We ran PBEsol on rescaled r2SCAN geometries on cleavage along a (100) plane doped with Cr at Mo sites in Mo in Im$\bar{3}$m, #229 (2.52 Cr per nm² or 1 per 4 primitive cells of the plane, neutral cell, cut between atomic planes 1.58 Å apart) (remark: the same calculation in r2SCAN missed its lab check; may be of another magnetic state) and found that its change in relaxed work of separation per Cr atom (bulk-to-surface segregation energy, negative if embrittling) is -0.27 eV and its relative change in relaxed work of separation with respect to the pure crystal is -1.5 %.